Calculated properties

a-InGaZnO4 at a low density of 5.53 g/cm³, In atom (with a share of the trapped electrons; neighbours O at 2.09, 2.12, 2.14 and 2.23 Å; nearest metal In at 2.77 Å; 5.63 Å from the defect) at interstitial H (charge -1; as a hydroxyl; nearest metals Zn at 2.4 Å, Zn at 2.4 Å, Ga at 2.5 Å, In at 2.9 Å and Ga at 2.9 Å)
functional: LAK on r2SCAN geometries
remark: such values missed their lab check, which had only other elements; a learned potential made the glass; metals trap two of the electrons, and in HSE06 such forms are almost never as stable as charge +1; includes a lasting rearrangement of the glass
quadrupole coupling C_Q of ¹¹⁵In: 395 MHz
field-gradient asymmetry η: 0.33